{"formula": "Ge-doped 3C-SiC (F-43m, 4.5×10²⁰ cm⁻³, 0.926% of C sites substituted)", "case": "periodic neutral impurities, r2SCAN lattice of the undoped host, spin-orbit coupling neglected", "xc": "DFT-r2SCAN", "remark": "not checked against measurements", "electron–dopant coupling strength (RMS matrix element × cell volume, Δk = 1.44 Å⁻¹, 0.00 eV from the CB edge) [eV Å³]": 59}